First-principles data

crystal	space group	case	theory	result
Li5AgO2S	P4/mmm	+1.5% uniaxial strain along [100]	r2SCAN	hole effective mass m<sub>h</sub>* harmonically averaged over directions 1.148 mₑ
Zn2SeTe	P3m1	+3% biaxial strain in the (0001) plane	PBE+U	lowest q = 0 optical phonon frequency ν<sub>opt</sub> (minus sign if imaginary) 50.42 1/cm